Calculated properties

Formula, Space group, Theory, Nearest-neighbour bond length d(Y–Ni) [Å], Nearest-neighbour bond length d(Y–Cd) [Å]
Y10NiCd3, P63/mmc, DFT-r2SCAN, 2.74, 3.11